According to RPBE//r2SCAN+rVV10, the reaction Zr(dmae)* + 3 F* → ZrF3(dmae)(g) (dmae = 2-dimethylaminoethoxide) at the added Zr atom (originally bonded to 6 F) on β-ZrF4(100) with one added ZrF4 unit (1.54 nm² cell) (remark: not checked against measurements) has an E_des of the etch product of 0.36 eV. At the rev-vdW-DF2//r2SCAN+rVV10 level, the reaction Zr(NMe2)2* + 2 F* → Zr vacancy + ZrF2(NMe2)2(g) at a top Zr atom (originally bonded to 6 F; already out on the surface, 6.4 Å from its lattice site) on fluorinated m-ZrO2(-111) with 18.0 F/nm² (in a rebuilt form of the surface, 1.33 nm² cell) (remark: not checked against measurements; includes a rearrangement of the surface; the surface has many rebuilt forms, and lower ones may exist; the surface is metastable, as it has a lower form) shows an E_des of the etch product of 2.49 eV.